r2SCAN meta-GGA run on CaCu5-type YCu₅ [P6/mmm, #191] finished: net magnetic moment = 0.00 μB/atom
r2SCAN+rVV10 run on Ba₂SnO₃ [P2₁/c, #14] finished: net magnetic moment = 0.00 μB/atom
r2SCAN meta-GGA run on MgCr₃Se₄ [Pm-3m, #221] (remark: the magnetic order is undecided) finished: net magnetic moment = 0.50 μB/atom
r2SCAN meta-GGA run on LiScMg₂Cr₄Si₄ [P4/nmm, #129] finished: density = 3.51 g/cm³, energy above competing phases = 107 meV/atom, cohesive energy = 3.69 eV/atom, states at Fermi level = 0.43 per eV per atom
r2SCAN+U run on sodium manganese(III) oxide (NaMnO₂) [I4₁/amd, #141] finished: net magnetic moment = 0.00 μB/atom
r2SCAN meta-GGA run on Sr₂ZnSeO₆ [P6₃/mmc, #194] finished: density = 5.29 g/cm³, energy above competing phases = 332 meV/atom, cohesive energy = 4.17 eV/atom
GW (G₀W₀@r2SCAN) run on MgBeTe2 [I-42d], start: r²SCAN finished: calculated band gap = 3.54 eV
r2SCANh run on Ba₃P₂F₄ [C222, #21] finished: formation energy = -3.12 eV/atom